Simulation summary

formula  space group  theory  result
C5H11Cl3GaN  P-1  r²SCAN+rVV10  elastic stiffness constant C11 13.7 GPa; elastic stiffness constant C12 5.1 GPa; elastic stiffness constant C13 10.2 GPa; elastic stiffness constant C22 20.6 GPa; elastic stiffness constant C23 4.1 GPa; elastic stiffness constant C33 17.4 GPa
DyPdAl  Pnma  r2SCAN  elastic stiffness constant C44 63.0 GPa; elastic stiffness constant C55 22.6 GPa; elastic stiffness constant C66 31.4 GPa
AuPd8Se2  Cm  r2SCAN  elastic stiffness constant C11 183 GPa; elastic stiffness constant C12 135 GPa; elastic stiffness constant C13 132 GPa; elastic stiffness constant C22 205 GPa; elastic stiffness constant C23 135 GPa; elastic stiffness constant C33 154 GPa
ZnPtSr2  R3m  r²SCAN+rVV10  elastic stiffness constant C11 68.1 GPa; elastic stiffness constant C12 36.7 GPa; elastic stiffness constant C13 12.6 GPa; elastic stiffness constant C33 32.3 GPa; elastic stiffness constant C44 6.3 GPa; elastic stiffness constant C14 2.4 GPa
Sn2MnBaF8  P-1  r²SCAN+U+rVV10  elastic stiffness constant C11 63.2 GPa; elastic stiffness constant C12 28.2 GPa; elastic stiffness constant C13 9.4 GPa; elastic stiffness constant C22 63.5 GPa; elastic stiffness constant C23 23.9 GPa; elastic stiffness constant C33 67.2 GPa
C12H7N2O7Pr  Cc  r²SCAN+rVV10  elastic stiffness constant C46 3.3 GPa
SnY2LaC  P4/mmm  r2SCAN  elastic stiffness constant C11 170 GPa; elastic stiffness constant C12 44.0 GPa; elastic stiffness constant C13 29.3 GPa; elastic stiffness constant C33 157 GPa; elastic stiffness constant C44 42.9 GPa; elastic stiffness constant C66 69.0 GPa
LiFeGe2O6  C2/c  r²SCAN+U  elastic stiffness constant C44 71.1 GPa; elastic stiffness constant C55 38.1 GPa; elastic stiffness constant C66 56.9 GPa; elastic stiffness constant C15 41.4 GPa; elastic stiffness constant C25 29.1 GPa; elastic stiffness constant C35 15.8 GPa